First-principles data

LAK on r²SCAN geometries gives an O atom (bonded to 2 Ga and 1 Zn; 2.90 Å from the defect) at interstitial H (charge +1; as a hydroxyl; nearest metals Ga at 2.4 Å, Ga at 2.5 Å, Zn at 2.5 Å, Ga at 2.6 Å and Ga at 3.4 Å) in amorphous oxide of Ga and Zn in the atomic ratio 2:1 (remark: such values missed their lab check; a learned potential made the glass; includes a lasting rearrangement of the glass) a NQCC C_Q for ¹⁷O of 6.04 MHz.